Calculated properties

Fe2TaSn (Fm-3m); DFT-r2SCAN; first-neighbor distance r(Fe–Sn) 2.67 Å; first-neighbor distance r(Fe–Ta) 2.67 Å
Sc (R-3m); DFT-r2SCAN; nearest-neighbour Sc–Sc distance 3.28 Å
C17H19NO2 (Cc, monoclinic); r2SCAN+rVV10; first-neighbor distance r(H–O) 1.00 Å; first-neighbor distance r(C–H) 1.08 Å; first-neighbor distance r(C–O) 1.36 Å; nearest-neighbour C–C distance 1.39 Å; first-neighbor distance r(C–N) 1.47 Å
RhBaF5 (P2_12_12_1, orthorhombic); DFT-r2SCAN; first-neighbor distance r(Rh–F) 1.95 Å; first-neighbor distance r(Ba–F) 2.69 Å
Ba8NiAg2 (C2/m); r2SCAN+rVV10; nearest-neighbour Ag–Ag distance 2.88 Å; first-neighbor distance r(Ba–Ni) 2.96 Å; first-neighbor distance r(Ba–Ag) 3.35 Å
K2Na2IO6 (C2/m); DFT-r2SCAN; first-neighbor distance r(I–O) 1.87 Å; first-neighbor distance r(Na–O) 2.33 Å; first-neighbor distance r(K–O) 2.66 Å
Bi5La4Sr (Immm, orthorhombic); r2SCAN+rVV10; first-neighbor distance r(La–Bi) 3.26 Å; first-neighbor distance r(Sr–Bi) 3.32 Å
ThFr2F6 (Immm, orthorhombic); DFT-r2SCAN; first-neighbor distance r(Th–F) 2.27 Å; first-neighbor distance r(Fr–F) 3.05 Å
Sn2Sc2Ca2O (I4/mmm, tetragonal); DFT-r2SCAN; first-neighbor distance r(Sc–O) 2.23 Å; first-neighbor distance r(Ca–O) 2.73 Å; first-neighbor distance r(Sc–Sn) 3.05 Å
Ir2Rh6Ni (P-1, triclinic); DFT-r2SCAN; first-neighbor distance r(Ni–Ir) 2.64 Å; first-neighbor distance r(Ni–Rh) 2.64 Å; nearest-neighbour Rh–Rh distance 2.64 Å
RhNi2Sc6 (Immm, orthorhombic); DFT-r2SCAN; nearest-neighbour Ni–Ni distance 2.20 Å; first-neighbor distance r(Sc–Ni) 2.53 Å; first-neighbor distance r(Sc–Rh) 2.69 Å
Al5CuIrLa (Imm2, orthorhombic); DFT-r2SCAN; first-neighbor distance r(Cu–Al) 2.34 Å; first-neighbor distance r(Ir–Al) 2.38 Å; first-neighbor distance r(La–Cu) 3.20 Å
Zn3Gd4Si5 (Pmm2, orthorhombic); DFT-r2SCAN; first-neighbor distance r(Zn–Si) 2.34 Å; nearest-neighbour Si–Si distance 2.35 Å; first-neighbor distance r(Gd–Si) 3.08 Å
Y2CaF8 (Cm, monoclinic); DFT-r2SCAN; first-neighbor distance r(Y–F) 2.25 Å; first-neighbor distance r(Ca–F) 2.35 Å
NbCoRhIn (F-43m); DFT-r2SCAN; first-neighbor distance r(Co–In) 2.73 Å; first-neighbor distance r(Nb–Co) 2.73 Å; first-neighbor distance r(Nb–Rh) 2.73 Å
Y2Pd3ZnSi4 (P-4m2); DFT-r2SCAN; first-neighbor distance r(Pd–Si) 2.40 Å; first-neighbor distance r(Zn–Si) 2.49 Å; first-neighbor distance r(Y–Si) 3.11 Å
Sn2Zn2Mg2La (R-3m, rhombohedral); DFT-r2SCAN; nearest-neighbour Zn–Zn distance 2.66 Å; first-neighbor distance r(Mg–Zn) 2.78 Å; first-neighbor distance r(Zn–Sn) 2.86 Å; first-neighbor distance r(La–Sn) 3.35 Å
ZnCu4Ni3 (C2/m, monoclinic); DFT-r2SCAN; nearest-neighbour Cu–Cu distance 2.47 Å; nearest-neighbour Ni–Ni distance 2.47 Å; first-neighbor distance r(Ni–Zn) 2.49 Å
SrCu6As2 (P4/mmm); DFT-r2SCAN; first-neighbor distance r(Cu–As) 2.41 Å; nearest-neighbour Cu–Cu distance 2.49 Å; first-neighbor distance r(Sr–As) 3.31 Å
Ti6Bi2N (P-3m1); DFT-r2SCAN; first-neighbor distance r(Ti–N) 2.08 Å; first-neighbor distance r(Ti–Bi) 2.99 Å
AgLa4LiO8 (Cmmm, orthorhombic); DFT-r2SCAN; first-neighbor distance r(Ag–O) 2.01 Å; first-neighbor distance r(Li–O) 2.06 Å; first-neighbor distance r(La–O) 2.39 Å
V2YYbO8 (I-4m2, tetragonal); DFT-r2SCAN; first-neighbor distance r(V–O) 1.70 Å; first-neighbor distance r(Yb–O) 2.28 Å; first-neighbor distance r(Y–O) 2.29 Å
Na2ClF6 (P2_1/c, monoclinic); DFT-r2SCAN; first-neighbor distance r(Cl–F) 1.79 Å; first-neighbor distance r(Na–F) 2.26 Å
Pd4CuIn (C2/m); DFT-r2SCAN; first-neighbor distance r(Pd–Cu) 2.73 Å; first-neighbor distance r(Pd–In) 2.74 Å
CeCa2NaO4 (I4/mmm, tetragonal); r2SCAN+U; first-neighbor distance r(Ce–O) 2.37 Å; first-neighbor distance r(Ca–O) 2.41 Å; first-neighbor distance r(Na–O) 2.41 Å
Ta2BaK2O7 (I4/mmm, tetragonal); DFT-r2SCAN; first-neighbor distance r(Ta–O) 1.84 Å; first-neighbor distance r(K–O) 2.72 Å; first-neighbor distance r(Ba–O) 2.84 Å
PtIrCa4 (C2/c, monoclinic); DFT-r2SCAN; first-neighbor distance r(Ca–Ir) 2.87 Å; first-neighbor distance r(Ca–Pt) 2.93 Å
MgTl2Cl3F (Immm, orthorhombic); r2SCAN+rVV10; first-neighbor distance r(Mg–F) 1.94 Å; first-neighbor distance r(Mg–Cl) 2.54 Å; first-neighbor distance r(Tl–Cl) 3.17 Å
SnPdNb2 (Immm, orthorhombic); DFT-r2SCAN; nearest-neighbour Nb–Nb distance 2.79 Å; first-neighbor distance r(Pd–Sn) 2.79 Å
IrNi3La4 (Pmm2, orthorhombic); DFT-r2SCAN; nearest-neighbour Ni–Ni distance 2.63 Å; first-neighbor distance r(Ni–Ir) 2.82 Å; first-neighbor distance r(La–Ni) 2.95 Å; first-neighbor distance r(La–Ir) 2.97 Å
GdPdGe (Pmmn); DFT-r2SCAN; first-neighbor distance r(Pd–Ge) 2.55 Å; first-neighbor distance r(Gd–Pd) 2.96 Å; first-neighbor distance r(Gd–Ge) 3.03 Å
Sr3Ge4 (Immm, orthorhombic); DFT-r2SCAN; nearest-neighbour Ge–Ge distance 2.57 Å; first-neighbor distance r(Sr–Ge) 3.23 Å